Q: What does hybrid DFT (HSE06) give for the (010) surface of Sc6Ir5Pt [Cmmm] (19.9 Å film)?
A: The work function is 4.00 eV.

Task: estimate the DFT-PBEsol result for Mn_{Ni} in ZrNiInSe3 [Cmcm, #63] (1 in 6).
Answer: DOS near EF (about ±0.4 eV) 0.458 states/eV per atom, spin polarisation of the electronic states near the Fermi level 8.76 %, total spin moment per cell 3.285 Bohr magnetons and maximum local spin moment 3.367 Bohr magnetons

Task: estimate the DFT (r2SCAN) result for a neutral O interstitial in ScZn2SbO6 [R3] (40-atom cell, from the pure elements).
Answer: formation energy E_f 1.94 eV

Q: What does DFT-PBEsol give for PtSiS [Pca21]?
A: The heat of formation is -0.82 eV/atom.

Q: What does DFT (r2SCAN) give for Be2GeSiAs3P [P1]?
A: The calculated electronic band gap is 0.90 eV.

Q: What does vdW-DF-cx give for the (110) face of Sr2InSn [Fm-3m, #225] (5.6 Å film) (remark: doubtful: it includes the strain energy of another functional's geometry)?
A: The surface energy per unit area is 0.64 J m⁻².

Q: What does DFT-PBEsol give for P_{S} (next to 2 S) in KTlS3 [Cc, #9] (1 in 24)?
A: The total spin moment per cell is 1 Bohr magnetons and the maximum local spin moment is 0.190 Bohr magnetons.

Task: estimate the DFT (LDA) result for the (10-10) surface of Os2B3 [P63/mmc] (5.1 Å film) (remark: doubtful).
Answer: DOS near EF (about ±0.2 eV) 0.455 states/eV per atom

Q: What does hybrid DFT (HSE06) give for Zr_{Hf}^0 in Al4Hf2ZrC6 [R-3m, #166] (52-atom cell, from the pure elements) (remark: doubtful: it includes the strain energy of another functional's geometry)?
A: The formation energy E_f is 0.07 eV.

Q: What does TASK give for the (100) surface of Pd2Zn3Al2 [C2/m] (8.7 Å film)?
A: The DOS near EF (about ±0.2 eV) is 0.331 states/eV per atom.

Q: What does EV93 give for Pb substituting for Ga in hexagonal YGaO3 [P63cm] (1 in 6)?
A: The total spin moment per cell is 1.009 Bohr magnetons and the maximum local spin moment is 0.241 Bohr magnetons.

Q: What does DFT (r2SCAN) give for Ir substituting for Pt (site 3 of 4) in Pt9InSn2 [P4/mmm] (1 in 36)?
A: The DOS near EF (about ±0.4 eV) is 0.450 states/eV per atom.